[PBEsol + non-self-consistent spin-orbit coupling on rescaled r2SCAN geometries] NbSi2 [P6222, hexagonal], freestanding 0.88-nm-thick (0001)-oriented thin film, number of atomic layers N = 4: DOS at EF = 0.775 states/(eV atom)
[r2SCAN ΔSCF on r2SCAN+rVV10 geometries] amorphous Al2O3 with 7.2 OH per nm², Cl atom (no bond to the surface; accepting 3 H bonds from O) of reacted SiMe3Cl (split into C3H9Si (on O) and Cl (with no bond to the surface)), coverage 0.90 per nm² (remark: not checked against measurements; one small patch, and a learned potential made the glass; the surface is metastable, as it has a lower form; other products may be lower): chemical shift ΔEb of the Cl 2p3/2 photoelectron line against Si-bonded Cl in trimethylsilyl chloride vapour = -2.15 eV, initial-state part of the Cl 2p3/2 shift (relative to Cl bonded to Si in gaseous SiMe3Cl) = -0.98 eV, final-state (screening) part of the Cl 2p3/2 shift (relative to Cl bonded to Si in gaseous SiMe3Cl) = -1.17 eV
[ωB97X-D3(BJ)] the transition state of the gas-phase reaction Hf(N(CH3)2)3Cp + cyclo[NHSiH2NHSiH2] → Hf(cyclo[NSiH2NHSiH2])(N(CH3)2)2Cp + HN(CH3)2, singlet path; second reactant: a molecular model of a silazane ring of two Si; surface modeled: silicon nitride: magnitude of the imaginary vibrational frequency = 886 cm-1, hafnium–hydrogen interatomic distance for the additional bond joining the reactants = 2.29 angstrom, bond order (Mayer) of the additional Hf···H bonding interaction between the reactants = 0.13, net charge of the first reactant fragment from Hirshfeld population analysis = 0.09 e
[r2SCAN] diamond cubic Si, Sn–Pt defect pair (Sn_Si–Pt_Si), net magnetization 0 μB (q = +2), 1 μB (q = +1) (remark: one charge would lose its carrier to a band): generalised configuration coordinate offset ΔQ between the +2 and +1 charge states = 2.21 amu^½ Å, largest atomic displacement between the +2 and +1 charge states = 0.11 angstrom
[r2SCAN+rVV10] ZrO2 in the antipolar Pbca structure with a cation-site Ce doping level of 6.25%, εxx = εyy = -1% referred to the polar phase's (001) plane, this phase's own lowest-energy orientation, one SQS realization, Zr30Ce2O64: cell volume normalized per cation site = 33.85 Å³, mean of the two in-plane normal stresses (positive in tension) = -3.1 GPa
[a collision-limit estimate on ωB97M(2)//PBE0-D3(BJ)] the gas-phase reaction BH2(NiPr2) → BH2 + NiPr2 (remark: not checked against measurements): log10 of the upper limit to the high-pressure-limit rate constant (s⁻¹) at 200 °C = -41.2, log10 of the upper limit to the high-pressure-limit rate constant (s⁻¹) at 300 °C = -30.6, log10 of the upper limit to the high-pressure-limit rate constant (s⁻¹) at 400 °C = -23.2
[r2SCAN + spin-orbit coupling + Boltzmann transport] Pd5ZnP [P4/mmm] (remark: the same calculation in r2SCAN missed its lab check): phonon-limited electrical resistivity along a at 295 K = 13.3 μΩ cm, phonon-limited electrical resistivity along c at 295 K = 10.8 μΩ cm, orientationally averaged phonon-limited resistivity at 295 K = 12.4 μΩ cm
[PBEsol] Σ55 (9-52)[11-2] symmetric tilt grain boundary in bcc W (remark: the same calculation in r2SCAN missed its lab check): grain boundary energy = 2.788 J/m²
[HSE06-D3(BJ)//r2SCAN+rVV10] amorphous SiO2 with 4.1×10¹⁴ OH/cm², MoO2Cl2 adsorbed on a full inhibitor layer of methanesulfonic acid (bound by MeSO3H + OH* → CH3SO3* + H2O; 3.4 per nm²), less one molecule per cell,, cell footprint 1.45 nm² (remark: not checked against measurements; one patch of a glass that a learned potential made; the slab has a lower form): non-dissociative adsorption energy (negative if bound) = -0.83 eV
[a collision-limit estimate on PBE0-D3(BJ)] gas-phase reaction SnMe3F → SnMe2F + Me (remark: not checked against measurements): log10 of the upper limit to the high-pressure-limit rate constant (s⁻¹) at 200 °C = -12.6, log10 of the upper limit to the high-pressure-limit rate constant (s⁻¹) at 300 °C = -7.2, log10 of the upper limit to the high-pressure-limit rate constant (s⁻¹) at 400 °C = -3.3
[r2SCAN-D4//ωB97X-D3(BJ)] the reactant complex of the gas-phase abstraction WF5 + H → WF4 + HF, singlet (remark: not checked against measurements; strong spin-orbit coupling is left out): enthalpy minus the summed enthalpies of the isolated reactants, all at 298 K = -225.5 kJ/mol
[ωB97M-V/SMD//B3LYP-D4 with 12 explicit outer waters] [Sn(H2O)5]²⁺ + H2PO4⁻ = [Sn(H2PO4)(H2O)4]⁺ + H2O (aqueous), ligand, in any protonation state: phosphate (remark: this method missed its lab check; the method's mean absolute error on like measurements is 1.8 log units): base-10 logarithm of the binding constant K at 25 °C = -0.4, standard-state reaction Gibbs free energy (25 °C) = 2.5 kJ/mol
[HSE06 on r2SCAN+rVV10 geometries] Gd-substituted wurtzite AlN (16.7% cation-site substitution), biaxially strained (-2%) (0001) film, single Al40Gd8N48 SQS, coherent polarization reversal through the layered hexagonal phase (remark: 4f levels left out): calculated bandgap (at the transition state) = 3.58 eV
[PBEsol ΔSCF on r2SCAN+rVV10 geometries] bare CoSi2(111), ending in a Si-Co-Si trilayer, C atom (in C3H10AlN; bonded to 3 H and N; one of 3 alike) of reacted AlH3(NMe3) (split into C3H11AlN (on Co and Si) and H (on Co)), coverage 0.91 per nm² (remark: its lab check passed, but had no case like this; other products may be lower; the hole is probably overscreened in this small cell): C 1s binding energy (referenced to the Fermi level, calibrated to one measured line) = 286.74 eV
[ωB97M-V/C-PCM//B3LYP-D4] Si–O bond scission in aqueous SiF3-OSi(OH)3, a molecular model of SiO2, by H2O with the aid of H3PO4, 3 additional explicit H₂O, etchant at 1 mol L⁻¹, associative reaction path (remark: this method missed its lab check; the change with temperature is unreliable): log10(k_Eyring/s⁻¹) per bond at 80 °C with 1 mol/L etchant = 3.8, log10(k_Eyring/s⁻¹) per bond at 160 °C with 1 mol/L etchant = 3.3
[ωB97M-V//ωB97X-D3(BJ)] gas-phase dissociation Te(iPr)F⁻ → TeF + iPr⁻ (remark: not checked against measurements): energy change on dissociation at 0 K = 3.41 eV
[r2SCAN+rVV10//rev-vdW-DF2] CH3I adsorbed on Ru(0001) (remark: the same calculation in rev-vdW-DF2 missed its lab check): adsorbate binding energy (negative = attractive) = -1.49 eV, E_form (ref. CH4(g), HI(g), H2(g)) = -0.75 eV
[LDA on r2SCAN+rVV10 geometries] unsupported 6-cation-layer (100) slab cleaved from ferroelectric o-ZrO2 (Pca21), polar axis ∥ c, 2 O removed and 2 NH put in instead at each surface of a 26 Å² cell (remark: not checked against measurements; sensitive to the arrangement of H): size of the vacuum-level shift from one face to the other = 0.00 eV
[RPBE ΔSCF on r2SCAN+rVV10 geometries] bare Ir(111), C atom (bonded to O and Co, and to 3 Ir of the surface) of intact adsorbed CoCp(CO)2, coverage 0.98 per nm² (remark: its lab check passed, but had no case like this; partly dissociated, with a bond stretched by over 18%; at best metastable, as a reacted form is lower): C 1s binding energy (referenced to the Fermi level, calibrated to one measured line) = 285.11 eV
[PBEsol ΔSCF on r2SCAN+rVV10 geometries] pristine am-InGaZnO4 surface, surface Zn atom (bonded to 3 O, and to N of the adsorbate; 1.5 Å below the adsorbate-free surface's top heavy atom) beside intact adsorbed SiH3(NMe2), at a coverage of 0.86/nm² (remark: its lab check passed, but had no case like this; one small patch, and a learned potential made the glass; at best metastable, as a reacted form is lower): Zn 2p3/2 relative binding energy (substrate line set to zero) = 0.19 eV
[rev-vdW-DF2] reaction Ti(N(CH3)2)2Cl2* → Ti(CH3NCH2)(N(CH3)2)Cl2* + H* on Al-terminated γ-TiAl(110) (remark: this method missed its lab check): activation energy from the adsorbed reactant = 1.35 eV, apparent activation barrier, referenced to the gas-phase reactant = -0.97 eV
[r2SCAN+rVV10//rev-vdW-DF2] adsorbed SiH3 on the (111) surface of copper, 0.9 nm² of surface per periodic cell (remark: at best metastable in rev-vdW-DF2): adlayer formation energy per adsorbate at 8.9/nm², with gaseous SiH4 and H2 as reference states = -0.17 eV
[LC-ωPBE-D3(BJ)/SMD//B3LYP-D4] reaction of NH3 with Si2H6 in water to give SiH3(NH2) and SiH4, 1 mol dm⁻³ in pure water, undissociated forms, no explicit solvent (remark: checked against only a few measurements): change in Gibbs energy on reaction at 25 °C = -33.0 kJ/mol
[LAK with a full core hole on r2SCAN geometries] a-InGaZnO (In:Ga:Zn = 4:1:1), O atom (of a hydroxyl; neighbours Ga at 2.00 Å (which has 6 O), In at 2.18 Å (6 O), In at 2.51 Å (6 O); H at 0.993 Å; 0.99 Å from the defect) at interstitial H (charge +1; as a hydroxyl; nearest metals Ga at 2.4 Å, In at 2.6 Å, In at 2.6 Å, In at 2.9 Å and Ga at 3.2 Å), broadened by 1 eV, energy scale aligned to the experimental peak of ZnO (remark: such values missed their lab check; a learned potential made the glass): O K-edge onset energy (σ = 0.25 Mb) = 533.65 eV, O K-edge XAS centroid (528–548 eV) = 539.59 eV, X-ray absorption peak energy Ep (O K edge, 1st of 3 peaks) = 536.1 eV, O K-edge photoabsorption peak location (no. 2 of 3) = 538.7 eV, energy of the 3rd of 3 peaks in the O K-edge XAS spectrum = 545.7 eV
[rev-vdW-DF2] adsorbed Al(CH3)F on Al/Co-terminated CoAl(110): total net Bader charge summed over the adsorbate atoms = 0.25 e, change in work function due to adsorption of one adsorbate per 0.91 nm² = -0.03 eV, ω_max of the adsorbate (harmonic) = 3014 cm-1
[rev-vdW-DF2] H2* + I* -> HI* + H* step on the Mo(321) slab (remark: not checked against measurements): reaction energy with each species adsorbed separately = 1.38 eV
[ωB97M-V//ωB97X-D3(BJ)] gas-phase dissociative electron attachment e⁻ + AlMeCl2 → AlCl2⁻ + CH3 (remark: not checked against measurements): thermochemical threshold at 0 K = 1.23 eV
[ωB97M-V//ωB97X-D3(BJ)] gas-phase dissociation nPrNH2⁺ → CH3CH2CHNH2 + H⁺, parent molecule: propylamine (remark: not checked against measurements): energy change on dissociation at 0 K = 8.67 eV
[rev-vdW-DF2] Ir(CH2CHCH2)(CO)2 adsorbed on Si-terminated IrSi(011) (axes b < a < c): longest C-O bond length in the adsorbate = 1.19 angstrom
[r2SCAN+rVV10] β-Si3N4(0001) with 6.0 × 10¹⁴ OH/cm² and 6.0 × 10¹⁴ NH/cm², etch step (*N)2(*NH)Si(OH) + HF(g) → (*N)2SiF(OH)···*NH2 (HF adding across the Si-N back bond (to *NH), with a neighbouring group of the surface as the proton's relay), computational cell spanning 1.50 nm² in the surface plane (remark: not checked against measurements; the surface is metastable, as it has a lower form): reactant adsorption energy (negative if bound) = -0.59 eV, energy of reaction (infinitely separated reactants to product) = 0.33 eV, net energy change from non-interacting reactants to product at the preferred site among those tested = 0.27 eV
[r2SCAN+rVV10] amorphous Ta2O5 with 4.7×10¹⁴ OH/cm², reaction O-H* + Hf(MeCp)2Me(OMe) → O-Hf(MeCp)2Me* + MeOH (Hf(MeCp)2Me(OMe) = methoxo(methyl)bis(methylcyclopentadienyl)hafnium), cell footprint 1.27 nm² (remark: one patch of a glass that a learned potential made; the slab has a lower form): dTS(H–O) of the bond formed in the reaction = 1.05 angstrom, dTS(Hf–O) of the bond formed in the reaction = 2.91 angstrom, O–H separation at the saddle point for the bond that breaks = 1.39 angstrom, lower limit of the transition-state imaginary frequency = 56 cm-1
[r2SCAN+rVV10] perovskite SrTiO3 supercell of 4 formula units with 2 Sr replaced by Gd and another 1 Sr removed, most stable configuration found, stress-free, Pm symmetry, pseudocubic setting (a ≤ b ≤ c) (remark: not checked against measurements; from finite fields, so perhaps 2-3% low): ε∞,aa = 5.29, bb component of the electronic dielectric tensor = 5.37, clamped-ion dielectric constant in the c direction = 5.52